Q: What does r²SCAN+SOC give for C₁₄H₁₁N₅ in P1̄, #2?
A: The spin splitting ΔE_VB is 0.00 meV, the k-linear spin-splitting coefficient of the valence band is 0.00 eV Å, the magnitude of the conduction-band spin splitting is 0.00 meV and the coefficient α of the linear-in-k spin splitting in the conduction band is 0.00 eV Å.

Q: What does r²SCAN+SOC give for C4H10N14O3 in P-1?
A: The spin splitting ΔE_VB is 0.00 meV, the k-linear spin-splitting coefficient of the valence band is 0.00 eV Å, the magnitude of the conduction-band spin splitting is 0.00 meV and the coefficient α of the linear-in-k spin splitting in the conduction band is 0.00 eV Å.